Task: estimate the hybrid DFT (HSE06) result for a La₃Pt₄Ge₂(001) slab [C2/m, No. 12] (16.5 Å slab).
Answer: calculated electronic band gap 0.00 eV

Q: What does DFT (PBEsol) give for the (101) surface of CaWO4 [I41/a] (14.2 Å film)?
A: The calculated electronic band gap is 4.10 eV.

Task: estimate the HSE06+D3 result for a sheet of BiSb5SeTe8 [Cm] (2 layers).
Answer: calculated electronic band gap 0.78 eV

Task: estimate the hybrid DFT (HSE06) result for a Sr₂InAs₂(100) slab [Cmc2₁, No. 36] (6.5 Å slab).
Answer: calculated electronic band gap 0.00 eV

Task: estimate the hybrid DFT (HSE06) result for the (010) surface of LaBiO2Se [P21/m] (8.1 Å film).
Answer: calculated electronic band gap 3.08 eV

Task: estimate the r2SCAN+rVV10 result for CoCuSn₄ [R3̄m, No. 166].
Answer: calculated electronic band gap 0.00 eV

Task: estimate the GLLB-SC result for HfZrSi4C6 [Cm].
Answer: calculated electronic band gap 1.18 eV

Q: What does DFT-LDA give for AuInTe₂ [I4̄2m, No. 121]?
A: The calculated electronic band gap is 0.98 eV.

Q: What does DFT (PBEsol) give for a Tl₂HgSe₂(010) slab [Pbam, No. 55] (5.7 Å slab)?
A: The calculated electronic band gap is 1.03 eV.

Task: estimate the HSEsol result for a Rh₂In₃(0001) slab [P3̄m1, No. 164] (21.9 Å slab).
Answer: calculated electronic band gap 0.00 eV

Q: What does DFT (PBEsol) give for a (10-11) film of V7Co6 (about 8 Å thick, with Rh for the outermost Co)?
A: The calculated electronic band gap is 0.00 eV.

Task: estimate the hybrid DFT (HSE06) result for a GdCuOSe(100) slab [P4/nmm, No. 129] (3.9 Å slab).
Answer: calculated electronic band gap 1.86 eV

Task: estimate the hybrid DFT (HSE06) result for Ca₆IrAg₅ [Cmmm, No. 65].
Answer: calculated electronic band gap 0.00 eV

Task: estimate the HISS result for a Sn₃Ge₄C(112̄0) slab [P3m1, No. 156] (10.1 Å slab).
Answer: calculated electronic band gap 0.00 eV

Task: estimate the hybrid DFT (HSE06) result for the (11-20) surface of Ta3Cu2Al3 [P3m1] (6.5 Å film).
Answer: calculated electronic band gap 0.00 eV

Task: estimate the DFT (PBEsol) result for La₈Sb₄AsS₃ [C2/m, No. 12].
Answer: calculated electronic band gap 0.00 eV

Q: What does DFT (PBEsol) give for Ti₃Pt₂NiGe₃ [Imm2, No. 44]?
A: The calculated electronic band gap is 0.76 eV.

Q: What does hybrid DFT (HSE06) give for Ra2Sn [Fm-3m]?
A: The calculated electronic band gap is 0.22 eV.

Task: estimate the GW (G0W0@r2SCAN) result for the (001) surface of LiYF4 [I41/a] (10.7 Å film) (remark: doubtful).
Answer: calculated electronic band gap 11.21 eV
In the lab, bulk LiYF4 (I41/a) shows a band gap of 10.48 eV.

Task: estimate the DFT (PBEsol) result for a WRh₂Co(010) slab [Ama2, No. 40] (9.2 Å slab).
Answer: calculated electronic band gap 0.00 eV

Q: What does BEEF-vdW give for Ta₈Sn [I4/mmm, No. 139]?
A: The calculated electronic band gap is 0.00 eV.

Task: estimate the hybrid DFT (HSE06) result for Ga₄AlP₄As [I4̄m2, No. 119].
Answer: calculated electronic band gap 2.11 eV

Q: What does HSE03 give for a CaSn₂Te₃(001) slab [Immm, No. 71] (13.4 Å slab)?
A: The calculated electronic band gap is 0.44 eV.

Q: What does DFT-LDA give for HfSn₂S₆ [C2/m, No. 12]?
A: The calculated electronic band gap is 0.46 eV.